crystal	symmetry	case	functional	remark	E_vac − EF [eV]
WZnAl2	I-4m2	(100) slab, d_slab = 7.4 Å	HSE06	-	4.18
Ti2In	Cmcm	(001) slab, d_slab = 12.0 Å	r2SCAN+SOC	-	4.43
Y5GeTe4	-	slab model of the (001) surface, thickness of about 9 Å, with substitution of the outermost Y by Lu	PBEsol	-	3.23
TiSn2Pt2Se10	-	neutral V(Se) (next to 1 Pt and 2 Sn) in a sheet, 30 atoms per supercell	TM	-	5.07
TiTaMn	-	slab model of the (110) surface, thickness of about 11 Å, with substitution of the outermost Mn by Fe	r2SCAN	-	4.30
PdAu4Ag3	I4/mmm	(100) slab, d_slab = 6.1 Å	r2SCAN	-	4.79
Ba2MgAu6Al	-	slab model of the (11-20) surface, thickness ≈ 10 Å, indices referred to the ordered cell, Pt substituted for the outermost Au	r2SCAN	-	3.48
Nb3CrAl2C2	P3m1	(11-20) slab, d_slab = 7.6 Å	r2SCAN	doubtful	3.63
Y2IrSi2	C2/m	(010) slab, d_slab = 6.3 Å	HISS	-	3.83
PtAg3	-	slab model of the (11-20) surface, approximately 8 Å thick, {110} in cubic notation, with copper replacing the outermost silver	PBEsol	-	4.66
MoIr5	C2/m	(110) slab, d_slab = 10.4 Å	HSE06	-	5.32
SrAuAg	P-6m2	(11-20) slab, d_slab = 9.4 Å	r2SCAN	doubtful	3.34